Computed values

| Compound | System | Method | Remark | Result |
|---|---|---|---|---|
| Ge-Ge bond cleavage in GeH(GeH$_3$)(OH)-GeH$_3$ (a cluster model of germanium) by HF$_2$⁻ in aqueous solution | 3 further explicit waters, etchant at 1 mol/L, an alternative to the lowest path found, associative path | LC-ωPBE-D3(BJ)/SMD//B3LYP-D4 | this method missed its lab check; rough, as a constrained structure stands in for a saddle; ωB97M-V's barriers for Ge and SiGe are far above those from measured etch rates | free energy of activation ΔG$_{act}$ (25 °C, max. rise from reactants or any prior minimum) 142.9 kJ mol⁻¹ |
| Si nitride Si-N bond cleavage by HF2⁻ (Si(OH)3-NHSi(OH)3 cluster, aqueous phase) | 3 further explicit waters, etchant at 1 mol/L, associative path | LC-ωPBE-D3(BJ)/SMD//B3LYP-D4 | this method missed its lab check; ωB97M-V's Si-N barriers are far below those from measured etch rates | free energy of activation ΔG$_{act}$ (25 °C, max. rise from reactants or any prior minimum) 49.7 kJ mol⁻¹; log10 of the pseudo-first-order Eyring rate constant per bond in s⁻¹ at 25 °C and 1 mol/L etchant 4.1 |